{"compound": "gas-phase reaction Ti(iPr)(NMe2)3 → TiH(NMe2)3 + propene", "method": "transition-state theory on CCSD(T)//PBE0-D3(BJ)", "remark": "not checked against measurements", "log10 of the high-pressure rate constant in s⁻¹ (200 °C)": -3.7, "log10 of the high-pressure rate constant in s⁻¹ (300 °C)": -0.8, "log10 of the high-pressure rate constant in s⁻¹ (400 °C)": 1.2}
{"compound": "gas-phase reaction ZnMe(NHEt) → ZnMe(NH2) + C2H4", "method": "transition-state theory on PBE0-D3(BJ)", "remark": "not checked against measurements", "log10 of the high-pressure rate constant in s⁻¹ (200 °C)": -14.9, "log10 of the high-pressure rate constant in s⁻¹ (300 °C)": -9.9, "log10 of the high-pressure rate constant in s⁻¹ (400 °C)": -6.4}
{"compound": "the gas-phase reaction AlH2(NEt2) → AlH + HNEt2", "method": "transition-state theory on CCSD(T)//PBE0-D3(BJ)", "remark": "not checked against measurements", "log10 of the high-pressure rate constant in s⁻¹ (200 °C)": -16.8, "log10 of the high-pressure rate constant in s⁻¹ (300 °C)": -11.5, "log10 of the high-pressure rate constant in s⁻¹ (400 °C)": -7.8}
{"compound": "gas-phase reaction BiH2(OMe) → BiH3 + HCHO", "method": "transition-state theory on r2SCAN-D4//PBE0-D3(BJ)", "remark": "not checked against measurements", "log10 of the high-pressure rate constant in s⁻¹ (200 °C)": -9.4, "log10 of the high-pressure rate constant in s⁻¹ (300 °C)": -5.4, "log10 of the high-pressure rate constant in s⁻¹ (400 °C)": -2.6}
{"compound": "gas-phase reaction Ti(iBu)(NMe2)3 → TiH(NMe2)3 + Me2C=CH2", "method": "transition-state theory on PBE0-D3(BJ)", "remark": "not checked against measurements", "log10 of the high-pressure rate constant in s⁻¹ (200 °C)": -2.5, "log10 of the high-pressure rate constant in s⁻¹ (300 °C)": 0.2, "log10 of the high-pressure rate constant in s⁻¹ (400 °C)": 2.1}
{"compound": "the gas-phase reaction Te(NEt2)2 → Te(NHEt)(NEt2) + C2H4", "method": "transition-state theory on ωB97M(2)//PBE0-D3(BJ)", "remark": "not checked against measurements", "log10 of the high-pressure rate constant in s⁻¹ (200 °C)": -16.3, "log10 of the high-pressure rate constant in s⁻¹ (300 °C)": -11.1, "log10 of the high-pressure rate constant in s⁻¹ (400 °C)": -7.5}
{"compound": "gas-phase reaction GeCl3(NHMe) → GeHCl3 + HN=CH2", "method": "transition-state theory on PBE0-D3(BJ)", "remark": "not checked against measurements", "log10 of the high-pressure rate constant in s⁻¹ (200 °C)": -21.8, "log10 of the high-pressure rate constant in s⁻¹ (300 °C)": -15.8, "log10 of the high-pressure rate constant in s⁻¹ (400 °C)": -11.5}
{"compound": "gas-phase reaction Be(NEtMe)2 → BeH(NEtMe) + MeN=CHMe", "method": "transition-state theory on r2SCAN-D4//PBE0-D3(BJ)", "remark": "not checked against measurements; the saddle lies below the separated products", "log10 of the high-pressure rate constant in s⁻¹ (200 °C)": -3.1, "log10 of the high-pressure rate constant in s⁻¹ (300 °C)": -0.2, "log10 of the high-pressure rate constant in s⁻¹ (400 °C)": 1.8}
{"compound": "gas-phase reaction Cd(NMe2)2 → CdH(NMe2) + MeN=CH2", "method": "transition-state theory on CCSD(T)//PBE0-D3(BJ)", "remark": "not checked against measurements", "log10 of the high-pressure rate constant in s⁻¹ (200 °C)": -6.4, "log10 of the high-pressure rate constant in s⁻¹ (300 °C)": -3.0, "log10 of the high-pressure rate constant in s⁻¹ (400 °C)": -0.5}
{"compound": "gas-phase reaction ZnH(NHtBu) → Zn + tBuNH2", "method": "transition-state theory on ωB97M(2)//PBE0-D3(BJ)", "remark": "not checked against measurements", "log10 of the high-pressure rate constant in s⁻¹ (200 °C)": -16.9, "log10 of the high-pressure rate constant in s⁻¹ (300 °C)": -11.6, "log10 of the high-pressure rate constant in s⁻¹ (400 °C)": -7.9}
{"compound": "gas-phase reaction TiCl3(NHEt) → TiHCl3 + HN=CHMe", "method": "transition-state theory on r2SCAN-D4//PBE0-D3(BJ)", "remark": "not checked against measurements; the saddle lies below the separated products", "log10 of the high-pressure rate constant in s⁻¹ (200 °C)": -8.1, "log10 of the high-pressure rate constant in s⁻¹ (300 °C)": -4.4, "log10 of the high-pressure rate constant in s⁻¹ (400 °C)": -1.8}
{"compound": "gas-phase reaction P(OiPr)3 → P(OH)(OiPr)2 + propene", "method": "transition-state theory on ωB97M-V//PBE0-D3(BJ)", "remark": "not checked against measurements", "log10 of the high-pressure rate constant in s⁻¹ (200 °C)": -12.6, "log10 of the high-pressure rate constant in s⁻¹ (300 °C)": -8.0, "log10 of the high-pressure rate constant in s⁻¹ (400 °C)": -4.7}
{"compound": "gas-phase reaction Sr(NEt2)2 → SrH(NEt2) + EtN=CHMe", "method": "transition-state theory on ωB97M(2)//PBE0-D3(BJ)", "remark": "not checked against measurements; the saddle lies below the separated products", "log10 of the high-pressure rate constant in s⁻¹ (200 °C)": 2.6, "log10 of the high-pressure rate constant in s⁻¹ (300 °C)": 4.7, "log10 of the high-pressure rate constant in s⁻¹ (400 °C)": 6.0}
{"compound": "gas-phase reaction WO2HI → WO2 + HI", "method": "transition-state theory on CCSD(T)//PBE0-D3(BJ)", "remark": "not checked against measurements; the saddle lies below the separated products", "log10 of the high-pressure rate constant in s⁻¹ (200 °C)": -22.0, "log10 of the high-pressure rate constant in s⁻¹ (300 °C)": -15.4, "log10 of the high-pressure rate constant in s⁻¹ (400 °C)": -11.1}
{"compound": "gas-phase reaction Cd(NEtMe)2 → CdH(NEtMe) + MeN=CHMe", "method": "transition-state theory on CCSD(T)//PBE0-D3(BJ)", "remark": "not checked against measurements", "log10 of the high-pressure rate constant in s⁻¹ (200 °C)": -6.1, "log10 of the high-pressure rate constant in s⁻¹ (300 °C)": -2.7, "log10 of the high-pressure rate constant in s⁻¹ (400 °C)": -0.3}
{"compound": "gas-phase reaction BeEt2 → BeHEt + C2H4", "method": "transition-state theory on CCSD(T)//PBE0-D3(BJ)", "remark": "not checked against measurements", "log10 of the high-pressure rate constant in s⁻¹ (200 °C)": -2.9, "log10 of the high-pressure rate constant in s⁻¹ (300 °C)": -0.2, "log10 of the high-pressure rate constant in s⁻¹ (400 °C)": 1.7}
{"compound": "gas-phase reaction SrEt2 → SrHEt + C2H4", "method": "transition-state theory on PBE0-D3(BJ)", "remark": "not checked against measurements; the saddle lies below the separated products", "log10 of the high-pressure rate constant in s⁻¹ (200 °C)": 3.9, "log10 of the high-pressure rate constant in s⁻¹ (300 °C)": 5.5, "log10 of the high-pressure rate constant in s⁻¹ (400 °C)": 6.7}
{"compound": "gas-phase reaction RhHI2 → RhI + HI", "method": "transition-state theory on r2SCAN-D4//PBE0-D3(BJ)", "remark": "not checked against measurements; the saddle lies below the separated products; a ground state's spin is unsure; spin-orbit coupling is treated only roughly; the program warned about an electronic state; the products need a change of spin", "log10 of the high-pressure rate constant in s⁻¹ (200 °C)": -4.3, "log10 of the high-pressure rate constant in s⁻¹ (300 °C)": -0.7, "log10 of the high-pressure rate constant in s⁻¹ (400 °C)": 1.9}
{"compound": "gas-phase reaction TaF4(OiPr) → TaF4(OH) + propene", "method": "transition-state theory on PBE0-D3(BJ)", "remark": "not checked against measurements", "log10 of the high-pressure rate constant in s⁻¹ (200 °C)": -7.4, "log10 of the high-pressure rate constant in s⁻¹ (300 °C)": -3.8, "log10 of the high-pressure rate constant in s⁻¹ (400 °C)": -1.3}
{"compound": "gas-phase reaction BiH2Ph → BiH + C6H6", "method": "transition-state theory on CCSD(T)//PBE0-D3(BJ)", "remark": "not checked against measurements; the products need a change of spin", "log10 of the high-pressure rate constant in s⁻¹ (200 °C)": -0.4, "log10 of the high-pressure rate constant in s⁻¹ (300 °C)": 1.9, "log10 of the high-pressure rate constant in s⁻¹ (400 °C)": 3.6}
{"compound": "gas-phase reaction Ti(OMe)3(OEt) → Ti(OH)(OMe)3 + C2H4", "method": "transition-state theory on ωB97M-V//PBE0-D3(BJ)", "remark": "not checked against measurements", "log10 of the high-pressure rate constant in s⁻¹ (200 °C)": -15.9, "log10 of the high-pressure rate constant in s⁻¹ (300 °C)": -10.6, "log10 of the high-pressure rate constant in s⁻¹ (400 °C)": -7.0}
{"compound": "gas-phase reaction MoHCl3 → MoCl2 + HCl", "method": "transition-state theory on r2SCAN-D4//PBE0-D3(BJ)", "remark": "not checked against measurements; the products need a change of spin", "log10 of the high-pressure rate constant in s⁻¹ (200 °C)": -14.6, "log10 of the high-pressure rate constant in s⁻¹ (300 °C)": -9.5, "log10 of the high-pressure rate constant in s⁻¹ (400 °C)": -5.9}
{"compound": "the gas-phase reaction Ta(NtBu)(OtBu)3 → Ta(NtBu)(OH)(OtBu)2 + Me2C=CH2", "method": "transition-state theory on ωB97M(2)//PBE0-D3(BJ)", "remark": "not checked against measurements", "log10 of the high-pressure rate constant in s⁻¹ (200 °C)": -12.4, "log10 of the high-pressure rate constant in s⁻¹ (300 °C)": -7.6, "log10 of the high-pressure rate constant in s⁻¹ (400 °C)": -4.3}
{"compound": "gas-phase reaction TeH(NiPr2) → TeH(NHiPr) + propene", "method": "transition-state theory on ωB97M-V//PBE0-D3(BJ)", "remark": "not checked against measurements", "log10 of the high-pressure rate constant in s⁻¹ (200 °C)": -16.9, "log10 of the high-pressure rate constant in s⁻¹ (300 °C)": -11.6, "log10 of the high-pressure rate constant in s⁻¹ (400 °C)": -7.8}
{"compound": "the gas-phase reaction SnEtCl3 → SnHCl3 + C2H4", "method": "transition-state theory on ωB97M-V//PBE0-D3(BJ)", "remark": "not checked against measurements", "log10 of the high-pressure rate constant in s⁻¹ (200 °C)": -22.3, "log10 of the high-pressure rate constant in s⁻¹ (300 °C)": -16.2, "log10 of the high-pressure rate constant in s⁻¹ (400 °C)": -11.8}
{"compound": "gas-phase reaction Ga(NEt2)3 → GaH(NEt2)2 + EtN=CHMe", "method": "transition-state theory on PBE0-D3(BJ)", "remark": "not checked against measurements", "log10 of the high-pressure rate constant in s⁻¹ (200 °C)": -5.1, "log10 of the high-pressure rate constant in s⁻¹ (300 °C)": -2.0, "log10 of the high-pressure rate constant in s⁻¹ (400 °C)": 0.3}
{"compound": "the gas-phase reaction SiMe(NMe2)3 → SiHMe(NMe2)2 + MeN=CH2", "method": "transition-state theory on PBE0-D3(BJ)", "remark": "not checked against measurements", "log10 of the high-pressure rate constant in s⁻¹ (200 °C)": -23.2, "log10 of the high-pressure rate constant in s⁻¹ (300 °C)": -16.8, "log10 of the high-pressure rate constant in s⁻¹ (400 °C)": -12.4}
{"compound": "gas-phase reaction GaH2(NH2) → GaH + NH3", "method": "transition-state theory on CCSD(T)//PBE0-D3(BJ)", "remark": "not checked against measurements", "log10 of the high-pressure rate constant in s⁻¹ (200 °C)": -15.0, "log10 of the high-pressure rate constant in s⁻¹ (300 °C)": -10.0, "log10 of the high-pressure rate constant in s⁻¹ (400 °C)": -6.4}
{"compound": "the gas-phase reaction HfCl3(NEt2) → HfHCl3 + EtN=CHMe", "method": "transition-state theory on PBE0-D3(BJ)", "remark": "not checked against measurements; the saddle lies below the separated products", "log10 of the high-pressure rate constant in s⁻¹ (200 °C)": -6.3, "log10 of the high-pressure rate constant in s⁻¹ (300 °C)": -2.8, "log10 of the high-pressure rate constant in s⁻¹ (400 °C)": -0.4}
{"compound": "gas-phase reaction ZnMe(NHMe) → ZnHMe + HN=CH2", "method": "transition-state theory on ωB97M-V//PBE0-D3(BJ)", "remark": "not checked against measurements", "log10 of the high-pressure rate constant in s⁻¹ (200 °C)": -7.5, "log10 of the high-pressure rate constant in s⁻¹ (300 °C)": -4.0, "log10 of the high-pressure rate constant in s⁻¹ (400 °C)": -1.5}
{"compound": "gas-phase reaction Cd(OEt)2 → Cd(OH)(OEt) + C2H4", "method": "transition-state theory on r2SCAN-D4//PBE0-D3(BJ)", "remark": "not checked against measurements", "log10 of the high-pressure rate constant in s⁻¹ (200 °C)": -10.7, "log10 of the high-pressure rate constant in s⁻¹ (300 °C)": -6.4, "log10 of the high-pressure rate constant in s⁻¹ (400 °C)": -3.3}
{"compound": "gas-phase reaction GaH2(OiPr) → GaH + iPrOH", "method": "transition-state theory on r2SCAN-D4//PBE0-D3(BJ)", "remark": "not checked against measurements", "log10 of the high-pressure rate constant in s⁻¹ (200 °C)": -10.6, "log10 of the high-pressure rate constant in s⁻¹ (300 °C)": -6.4, "log10 of the high-pressure rate constant in s⁻¹ (400 °C)": -3.4}